Calculated properties

When MnCuCo₄Sn₂ [P4/mmm, No. 123] (superlattice, 1/1 stacking) is calculated with DFT-HSE06 (remark: doubtful: it relaxed to a cell whose proportions differ from the given one's by over 8%), the calculated VBM–CBM gap is 0.00 eV.
We ran DFT-PBEsol on YCu₃AsP [P3̄m1, No. 164] (superlattice, 2/2 stacking) and found that its heat of formation is -0.56 eV per atom.
We ran DFT-r2SCAN on Sc4Ru2LiCu [P4/nmm] (2 + 2 superlattice) and found that its heat of formation is -0.43 eV per atom.
We ran HLE17 on ZnSiAsP [I2₁2₁2₁, No. 24] (superlattice, 1/1 stacking) (remark: doubtful) and found that its effective mass of electrons is 0.43 m_e.